{"formula": "MgZnO2", "sg": "Pmc21", "case": "Ag on Zn's site, an ordered alloy", "xc": "DD-RSH-CAM", "remark": "this method missed its lab check on levels", "PL FWHM (300 K, hole capture, initial charge -1) [eV]": 0.60}
{"formula": "(110) NiF₂", "case": "ligand transfer F* + AlCl(CH3)2 → Cl* + AlF(CH3)2, which hands Cl to a top Ni atom (originally bonded to 5 F), 1.20 nm^2 surface supercell", "xc": "HSE06-D3(BJ)//r2SCAN+rVV10", "remark": "not checked against measurements; the ligand ends on another atom", "E(separated products) − E(most strongly bound state found) [eV]": 2.15}
{"formula": "clean m-WO₃(001)", "case": "etch step HF(g) → F (on 1 W) + H (on 1 O) (HF splitting its H-F bond, starting over W and O), 1.08 nm^2 surface supercell", "xc": "HSE06-D3(BJ)//r2SCAN+rVV10", "remark": "not checked against measurements; the product is barely a minimum", "reaction energy relative to the separated reactants [eV]": -0.31}
{"formula": "F-doped GaN (P63mc, 6.25% of N sites substituted, 2.7×10²¹ cm⁻³)", "case": "neutral dopant superlattice, lattice fixed at the undoped r2SCAN value, C_s site, without SOC", "xc": "HSE06 on r2SCAN geometries", "remark": "not checked against measurements; another form is close in energy, and other methods may prefer it", "computed average energy of the dopant-induced band in the gap above E_v [eV]": 1.65, "computed bottom of the impurity band in the band gap, measured from the valence band maximum [eV]": 0.74, "computed maximum energy of the in-gap impurity band (IB), referenced to E_v [eV]": 2.10, "filling factor of the impurity band within the energy gap [%]": 100, "degree of localisation on F of the impurity band in the gap [%]": 10, "projection of the in-gap impurity band onto the atoms adjacent to F [%]": 47}
{"formula": "Mn on Si sites at the (211) twin boundary in C11b MoSi₂", "case": "A = 0.85 nm² per solute", "xc": "r2SCAN", "remark": "not checked against measurements", "change in ideal work of separation per segregant atom, Rice-Wang thermodynamic model, segregant at its most favourable site on either fracture surface (negative if embrittling) [eV]": 0.54, "ΔW_sep (solute at its lowest-energy fracture-surface site) [J m⁻²]": 0.10, "free-surface segregation energy ΔE_seg^FS in MoSi₂, relative to the solute on a substitutional bulk site, for the most stable site on either fracture surface (negative = segregation favored) [eV]": -0.90}
{"formula": "BN", "case": "recoiling N atom, hexagonal BN structure, bonded to 3 B, 192-atom cell at 0 K, at r2SCAN+rVV10's lattice, kicked along [1 -0.27 -0.73 -0.74], 64° from pointing at a bonded neighbour, on a line that passes 0.7 Å from the B atom 4.0 Å ahead, one trajectory after a recoil of 29.7 eV", "xc": "r2SCAN molecular dynamics", "E_kin of the PKA at 2.78 fs [eV]": 26.71, "E_kin of the PKA at 3.91 fs [eV]": 24.88, "E_kin of the PKA at 5.08 fs [eV]": 23.00, "E_kin of the PKA at 8.18 fs [eV]": 17.90, "E_kin of the PKA at 11.67 fs [eV]": 14.01, "E_kin of the PKA at 17.34 fs [eV]": 8.86}
{"formula": "sandwich of non-crystalline SiO₂ between molybdenum (110) slabs enriched in oxygen by 1.8 atoms per nm²", "case": "added B atom (bonded to 2 O at 1.39 to 1.40 Å and 3 Mo at 2.27 to 2.67 Å; 1.7 Å into the amorphous SiO2 from the electrode's outer plane) at interstitial B (1.7 Å into the amorphous SiO2 from the electrode's outer plane) in a stack", "xc": "LAK ΔSCF on r2SCAN geometries", "remark": "atoms' shifts narrowly missed their lab check; one small model of the interface; the stack has a lower, rebuilt form; includes a wider rearrangement of the stack; the oxide's binding energies are probably too high", "B 1s XPS peak position in binding energy (E_F = 0, calibrated to one measured peak) [eV]": 190.65}
{"formula": "gaseous YCl3(thf)", "case": "name: trichloro(tetrahydrofuran)yttrium", "xc": "binary-encounter-Bethe (BEB) theory on Hartree-Fock orbitals with an ωB97M-V threshold", "remark": "not checked against measurements", "maximum total electron-impact ionization cross section [Å²]": 23.5, "energy of the electron-impact ionisation cross-section maximum [eV]": 76}
{"formula": "monoclinic HfO₂", "case": "Br_O defect, charge 0, spin 1/2, on the O site with 3 Hf at a mean 2.08 Å, about C1 symmetry, nucleus: O with 4 Hf at 2.08 to 2.29 Å, 2.08 Å from the atom with the most spin", "xc": "HSE06", "¹⁷O A-tensor eigenvalue of smallest magnitude [MHz]": 6.48, "oxygen-17 hyperfine interaction tensor eigenvalue with the middle absolute value [MHz]": 9.12, "largest-magnitude principal value of the ¹⁷O hyperfine tensor [MHz]": -13.4, "core-polarization contribution to the ¹⁷O isotropic hyperfine coupling constant [MHz]": 3.35}
{"formula": "Al4Sb3As", "sg": "P-43m", "case": "interstitial N, an ordered alloy, with the pure elements as reservoirs", "xc": "r2SCAN+rVV10 with HSE06 band edges", "remark": "a lower state may be missing; not checked against measurements", "E_form (E_F at midgap) [eV]": 1.15, "favored charge state for the Fermi level at the gap center [e]": 0.00}
{"formula": "initially pristine α-Al₂O₃(11̄02) after substitution of 2 F for each of 8.2 O atoms per nm²", "case": "1.22 nm^2 surface supercell", "xc": "HSE06//r2SCAN+rVV10", "remark": "a rebuilt layer, which a real surface needn't reach", "shift of the vacuum level from the unmodified surface, relative to the potential deep in the slab [eV]": 2.35}
{"formula": "ferroelectric t-KNbO₃(001) (P4mm) between (001)-oriented iron plates with no voltage across them", "case": "17 cation layers, KO-terminated, bcc Fe strained to match the film, abrupt interfaces, single domain", "xc": "PBEsol with a finer k-mesh on r2SCAN+rVV10 geometries", "remark": "the same calculation in HSE06 missed its lab check; sensitive to the k-mesh; carriers spilled into the film in r2SCAN+rVV10, so barriers and fields reflect a pinned band edge, not the interface", "electron barrier Φ_e at the interface with negative bound polarization charge [eV]": 0.25, "electron Schottky barrier height with polarization pointing toward the interface [eV]": -0.32, "hole Schottky barrier height with polarization pointing away from the interface [eV]": 1.29, "p-type SBH (polarization into the interface) [eV]": 1.86}
{"formula": "polar orthorhombic (Pca21) HfO2 with Eu on 18.8% of the cation sites and compensating vacancies on 4.69% of the O sites", "case": "stress-free, one quasi-random Hf26Eu6O61 cell", "xc": "r2SCAN+rVV10", "remark": "the polar phase is strongly distorted; a more distorted form of the stress-free polar phase is lower", "unit-cell volume per cation site [Å³]": 34.58, "average anion off-centering along the polar direction, relative to the fluorite sites [Å]": 0.185}
{"formula": "β-Ga₂O₃", "sg": "C2/m", "case": "Oᵢ-In_Ga complex, most stable configuration of each charge state", "xc": "DD-r2SCAN", "remark": "the pair may not be bound; not checked against measurements", "relaxation volume in charge state +1 with the Fermi level at the valence band maximum [Å³]": 16.2, "V_rel (q = +1, E_F = CBM) [Å³]": 23.4}
{"formula": "migration of the O atom deeper into Ru at its (101̄0) surface", "case": "O overlayer of areal density 10.1 nm⁻² (7 atoms per cell), most weakly held atom penetrating from its optimal site no more than 2.15 Å beneath the surface to its optimal site 2.15 to 4.3 Å beneath it, remainder left adsorbed", "xc": "BEEF-vdW + harmonic transition-state theory on rescaled rev-vdW-DF2 geometries and vibrations", "remark": "not checked against measurements; the saddle leads to a state with another adatom moved", "common logarithm of the first-order rate constant (s⁻¹) at 200 °C": -7.2, "common logarithm of the first-order rate constant (s⁻¹) at 300 °C": -3.6, "common logarithm of the first-order rate constant (s⁻¹) at 400 °C": -1.1}
{"formula": "exit-channel complex of the protolysis ReF₆(g) + N₂H₄(g) → Re(NH₂NH)F₅(g) + HF(g)", "case": "doublet state", "xc": "ωB97X-D3(BJ)", "remark": "spin-contaminated", "H–F distance (bond formed in the reaction) [Å]": 0.95, "Mayer bond order of the H–F bond formed in the reaction": 0.90}
{"formula": "reaction cyclo[CCHCHCHCHCH]* → cyclo[CCCHCHCHCH]* + H* on Ru/Si-terminated CsCl-type RuSi(110) precovered with 12.3 Si per nm²", "case": "cell cross-section 0.97 nm^2", "xc": "optB88-vdW//rev-vdW-DF2", "remark": "not checked against measurements; the surface itself rearranges", "ΔE_r (each adsorbed species calculated separately) [eV]": -0.28}
{"formula": "amorphous In-Zn oxide (In:Zn = 2:1)", "case": "Zn atom (bonded to 4 O; 3.52 Å from the defect) at an O vacancy holding two H (charge +2; as one H on metal and a hydroxyl; the missing O was bonded to 1 In and 2 Zn; nearest metals Zn at 1.7 Å, In at 2.1 Å, Zn at 2.5 Å, In at 3.4 Å and In at 3.5 Å)", "xc": "LAK on r2SCAN geometries", "remark": "such values missed their lab check; a learned potential made the glass; the sign means little, as η is near 1", "electric quadrupole interaction constant C_Q(⁶⁷Zn) [MHz]": 17.1}
{"formula": "amorphous oxide with a metal composition of In:Ga:Zn = 1:2:1", "case": "O atom (bonded to 3 Ga; 2.89 Å from the defect) at an O vacancy (charge 0; the missing O was bonded to 1 In and 2 Ga; nearest metals Ga at 1.4 Å, Ga at 1.5 Å, In at 3.3 Å, In at 3.4 Å and Ga at 3.5 Å)", "xc": "HSE06 on r2SCAN geometries", "remark": "such values missed their lab check; a learned potential made the glass; includes a lasting rearrangement of the glass", "oxygen-17 quadrupolar coupling C_Q [MHz]": 6.59}
{"formula": "the reaction Co(CH3CH(CH3)NC(CH2)NCH(CH3)CH3)* → Co* + CH3CH(CH3)NC(CH2)NCH(CH3)CH3* on Co/Si-terminated CoSi2(110)", "xc": "harmonic transition-state theory on optB88-vdW//rev-vdW-DF2", "remark": "the same calculation in rev-vdW-DF2 missed its lab check on barriers; the saddle has no imaginary mode on a rigid slab; the barrier may be too low, as DFT didn't follow the whole path", "log10 of the forward rate coefficient in s⁻¹ at 200 °C": 5.7, "log10 of the forward rate coefficient in s⁻¹ at 300 °C": 7.1, "log10 of the forward rate coefficient in s⁻¹ at 400 °C": 8.0, "log10 of the reverse rate constant in s⁻¹ at 300 °C, per site at unit coverages": 2.8}
{"formula": "aqueous conversion of [WOF(OH)3]⁻ (trigonal bipyramidal, doublet) to [WOF(OH)3(H2O)]⁻ (octahedral, doublet)", "case": "liquid water as the balancing species", "xc": "ωB97M-V/SMD//B3LYP-D4 with 12 explicit outer waters and a learned potential's vibrations", "remark": "not checked against measurements; unsure by about 10 kJ/mol", "standard ΔG at 25 °C [kJ/mol]": 13.0}
{"formula": "clean In₂O₃(111) (bixbyite, space group Ia-3)", "case": "Zr atom (in Cl3Zr; bonded to 3 Cl, and to 3 O of the surface) of reacted ZrCl4 (split into Cl3Zr (on In and O) and Cl (on In)), θ = 0.56 nm⁻²", "xc": "r2SCAN on r2SCAN+rVV10 geometries", "remark": "other products may be lower", "net Bader charge of the zirconium atom in the ground state [e]": 2.49, "Zr Bader charge (core-hole state, incl. hole charge) [e]": 2.46, "Bader electrons gained by the adsorbate upon core-hole creation (overestimates the charge transfer)": 0.55}
{"formula": "monoclinic HfO2(010) between Mo(110) electrodes", "case": "Mo atom (bonded to 1 H at 1.78 Å and 10 Mo at 2.69 to 3.15 Å; bonded to the added H; in the electrode's outer plane) at H on O's site (1.8 Å into the monoclinic HfO2(010) from the electrode's outer plane) in a stack", "xc": "LAK ΔSCF on r2SCAN geometries", "remark": "atoms' shifts narrowly missed their lab check; one small model of the interface; atoms move off their sites", "Mo 3d5/2 XPS peak position in binding energy (E_F = 0, calibrated to one measured peak) [eV]": 228.02, "ΔBE of Mo 3d (reference: mean line inside the electrode, defect absent) [eV]": -0.16}
{"formula": "amorphous oxide with a metal composition of In:Ga:Zn = 3:2:1", "case": "Ga atom (bonded to 4 O; 3.83 Å from the defect) at interstitial H (charge -1; as a hydroxyl; nearest metals In at 2.5 Å, In at 2.6 Å, Ga at 2.6 Å, In at 2.6 Å and In at 2.8 Å)", "xc": "r2SCAN", "remark": "not checked against measurements; a learned potential made the glass; it may ionize in a larger cell; metals trap two of the electrons, and in HSE06 such forms are almost never as stable as charge +1; without the cell's charged background, about 0.2 eV higher per unit of positive charge; with the core hole its sign may differ", "initial-state gallium 1s core-electron binding energy minus its mean value in the film without defects [eV]": 0.20, "initial-state ΔBE(Ga 1s) vs. the same atom without the defect [eV]": 0.02}
{"formula": "the reaction Ni(CO)4* → Ni(CO)3* + CO* on Al/Ni-terminated NiAl(110) precovered with 5.3 CH3 per nm²", "case": "0.94 nm² cell", "xc": "harmonic transition-state theory on optB88-vdW//rev-vdW-DF2", "remark": "the same calculation in rev-vdW-DF2 missed its lab check on clean surfaces' barriers; may be too fast, as any rise to the separated fragments isn't counted", "log10 of the forward rate coefficient in s⁻¹ at 200 °C": 10.9, "log10 of the forward rate coefficient in s⁻¹ at 300 °C": 11.1, "log10 of the forward rate coefficient in s⁻¹ at 400 °C": 11.3}
{"formula": "amorphous Ta₂O₅ with a surface OH density of 4.7 nm⁻²", "case": "etch step *Ta + *OH + HF(g) + H2O(g) → *Ta-F + H2O(g) + H2O(g) (HF turning OH into H2O, with H2O as the proton's relay), at a site with one Ta that starts bonded to O at 1.88, O at 1.89, O at 1.90, O at 1.91 and O at 2.05 Å, 1.27 nm² cell", "xc": "r2SCAN+rVV10", "remark": "one patch of a glass that a learned potential made; the saddle may be that of another motion; the surface is metastable, as it has a lower form", "Ta-F distance at the transition state (a bond that the reaction forms) [Å]": 2.20, "transition-state O-H distance, shorter of the two bonds made [Å]": 1.29, "O···H distance in the TS, longer of the two bonds that form [Å]": 2.40, "scissile F–H bond length in the transition structure [Å]": 1.08, "scissile O–H bond length in the transition structure [Å]": 0.97, "scissile O–Ta bond length in the transition structure [Å]": 1.95}
{"formula": "As dangling bond with one As, one Ga and one In back-bond near the Al₂O₃/As-terminated In₀.₅Ga₀.₅As(001) interface", "case": "1.3 Å into the In0.5Ga0.5As from interface 1, the upper As-terminated (001) face of In0.5Ga0.5As against Al2O3, total charge 0, reaction: As-H + NH3 → As-NH2 + H2", "xc": "RPBE", "remark": "one path at one site in one model; may include a change elsewhere in the stack; not checked against measurements", "E_IS − [E(neutral passivated site) + E(NH₃, gas)] [eV]": 0.14, "TS energy vs. isolated neutral passivated site + NH₃(g) [eV]": 1.92, "FS energy vs. lone neutral passivated center and NH₃(g) [eV]": 1.03}
{"formula": "beta-Si₃N₄", "case": "Sr_Si defect, net charge -2, off-centre Sr in the optimised geometry, akin to an interstitial with an adjacent vacancy", "xc": "r2SCAN", "shortest Sr–N distance among the neighbors of Sr and of its initial site [Å]": 2.34, "Sr–N stretching force constant for the nearest N among the neighbors of Sr and of its initial site [eV/Å²]": 6.4, "Sr–N distance for the 2nd to 3rd nearest N atoms among the neighbors of Sr and of its initial site [Å]": 2.47, "Sr–N stretching force constant for the 2nd to 3rd nearest N atoms among the neighbors of Sr and of its initial site [eV/Å²]": 3.1, "Sr–N distance (4th nearest N among the neighbors of Sr and of its original site) [Å]": 2.51, "radial force constant for the 4th shortest Sr–N contact (counting N atoms neighbouring Sr or its unrelaxed site) [eV/Å²]": 3.0}
{"formula": "4H-SiC/SiO₂ heterostructure formed on the polar faces (model no. 4)", "case": "C atom (bonded to 1 H at 1.08 Å and 2 C at 1.27 to 1.52 Å; 1.1 Å from the defect's centre; 0.3 Å into the 4H-SiC from the interface at the Si face (0001) of 4H-SiC) at a regular C-C bond with added O (charge +2; 0.9 Å into the 4H-SiC from the interface at the Si face (0001) of 4H-SiC) in a stack", "xc": "HSE06 ΔSCF", "remark": "atoms' shifts narrowly missed their lab check; one small model of the interface; atoms move off their sites; the passivant doesn't stay bonded at the defect; a bond of the stack has broken; the named bond stays whole, and another breaks", "C 1s XPS peak shift toward higher binding energy relative to the mean line inside defect-free 4H-SiC [eV]": 2.95}
{"formula": "2H-WS₂", "case": "Hᵢ-N_S complex, 2H polytype, at the measured lattice, charge 0, C3v symmetry, local vibrational mode: the 2nd highest of 4, a bend or wag of H across its bond to N, 2-fold degenerate", "xc": "PBEsol", "harmonic wavenumber [cm⁻¹]": 875}
{"formula": "amorphous oxide with a metal composition of In:Ga:Zn = 2:3:1", "case": "O atom (bonded to 1 In and 2 Ga; 2.68 Å from the defect) at an O vacancy with one H 3.0 Å away (charge -1; as H on metal; the missing O was bonded to 2 Ga and 1 Zn; the metals nearest to the vacant site are Zn at 1.8 Å, In at 2.0 Å, In at 2.5 Å, Ga at 3.3 Å and Ga at 3.5 Å)", "xc": "r2SCAN", "remark": "not checked against measurements; a learned potential made the glass; metals trap two of the electrons, and in HSE06 such forms are almost never as stable as charge +1; includes a lasting rearrangement of the glass; without the cell's charged background, about 0.2 eV higher per unit of positive charge; with the core hole its sign may differ", "initial-state oxygen 1s core-electron binding energy minus its mean value in the film without defects [eV]": 0.20, "initial-state ΔBE(O 1s) vs. the same atom without the defect [eV]": -0.19}
{"formula": "coherent periodic TiO₂/SiO₂ multilayer in the anatase structure with (001)-oriented layers", "case": "(m, n) = (2, 1) cation layers, stress σ = 0, space group C2/c", "xc": "r2SCAN+rVV10", "remark": "not checked against measurements", "effective number of nearest neighbors around Si": 5.8, "maximum displacement of silicon atoms from their ideal sites [Å]": 0.22, "maximum displacement of oxygen atoms from their ideal sites [Å]": 0.47}